At the HSE level, O interstitial near the amorphous Al₂O₃/amorphous InGa₃Zn₂O₈ interface (2.2 Å inside amorphous InGa₃Zn₂O₈ from interface 1, 1×Al + 1×In + 1×Zn bonding in charge state +2, 2×Al + 1×Ga + 1×Zn in charge state -2) (remark: one site in one model; one charge is only metastable; the glass itself may hold the carrier; includes a wider rearrangement of the stack; not converged with the cell's size; its depth differs with its charge; this method missed its lab check) shows a 0/-1 CTL referenced to the VBM of amorphous InGa₃Zn₂O₈ of 3.12 eV, a thermodynamic transition level (0/-1), energy below the conduction band minimum of amorphous InGa₃Zn₂O₈ of -0.26 eV, a 0/-1 CTL referenced to the VBM of amorphous Al₂O₃ of 2.87 eV and a thermodynamic transition level (0/-1), energy below the conduction band minimum of amorphous Al₂O₃ of 2.57 eV.